the Co-Ni compound Co$_{2}$Ni (space group I4/mmm) was studied in HSE06, where its calculated bandgap energy equals 0.0 eV.
Within HSE06, the potassium protactinium oxide K$_{6}$PaO$_{6}$ (space group R-3) is found to have a calculated bandgap energy of 0.8 eV.
Within r2SCAN, Y2CoRhB2N2 (space group P-4m2) is found to have a calculated bandgap energy of 0.0 eV.
Within HSE06, the manganese titanium selenide MnTiSe$_{4}$ (space group C2/m) is found to have a calculated bandgap energy of 0.0 eV.
the thallium lead lanthanum bromide TlPbLaBr$_{6}$ (space group P-31c) was studied in HSE06, where its calculated bandgap energy equals 4.4 eV.
Within HSE06, Ca$_{2}$Fe$_{2}$Si$_{2}$C (space group C2/m) is found to have a calculated bandgap energy of 0.0 eV.
the Sc-Fe-Ga compound Sc$_{2}$FeGa$_{3}$ (space group P6$_{3}$/mmc) was studied in r2SCAN, where its calculated bandgap energy equals 0.0 eV.
C$_{18}$H$_{14}$BrNO$_{2}$ (space group P-1) was studied in HSE06, where its calculated bandgap energy equals 3.0 eV.
Li8TaO6 (space group P-1) was studied in GW (G0W0 from r²SCAN), where its calculated bandgap energy equals 2.4 eV.
C10H12N2O5 (space group P21) was studied in HSE06, where its calculated bandgap energy equals 5.1 eV.
Within HSE06, the yttrium silver bromide YAgBr$_{4}$ (space group C2/m) is found to have a calculated bandgap energy of 3.2 eV.
the Au-Ag-Al compound Au$_{2}$AgAl (space group P4/mmm) was studied in r2SCAN, where its calculated bandgap energy equals 0.0 eV.